Computed values

Compound, Space group, System, Method, Energy relative to the unstrained cell [meV/atom], "Uniaxial stress, positive in tension [GPa]"
SnC, "P6_3mc, no. 186", under uniaxial strain of -0.8% in the [1-100] direction, PET-MAD-S 1.6 (machine-learned potential), 0.720, -1.802